Computed values

An ordered alloy with Fe substituting for 1 of 8 Al atoms in AlN (aluminum nitride) in P6$_{3}$mc, hexagonal (wurtzite, charge-neutral Al$_{7}$FeN$_{8}$ supercell, space group P3m1, (10$\bar{1}$0)[$\bar{1}$2$\bar{1}$0] shear, other stress components relaxed) was studied in DFT-r2SCAN, where its true (Cauchy) shear stress when sheared by 21% equals 18.1 GPa, its true (Cauchy) shear stress when sheared by 22.9% equals 18.3 GPa, its true (Cauchy) shear stress when sheared by 24.5% equals 18.2 GPa, its true (Cauchy) shear stress when sheared by 26.2% equals 17.6 GPa and its true (Cauchy) shear stress when sheared by 28% equals 16.2 GPa.
Within RPBE, an ordered alloy with Ge substituting for 1 of 2 Si atoms in Si in Fd$\bar{3}$m, cubic (cell formula SiGe, SG F$\bar{4}$3m, charge 0, shear plane (111), shear direction [11$\bar{2}$], other σ$_{ij}$ = 0) is found to have a true (Cauchy) shear stress when sheared by 21% of 6.25 GPa, a true (Cauchy) shear stress when sheared by 24.5% of 6.42 GPa, a true (Cauchy) shear stress when sheared by 28% of 6.51 GPa, a true (Cauchy) shear stress when sheared by 29.9% of 6.55 GPa, a true (Cauchy) shear stress when sheared by 31.5% of 6.53 GPa and a true (Cauchy) shear stress when sheared by 33.2% of 6.41 GPa.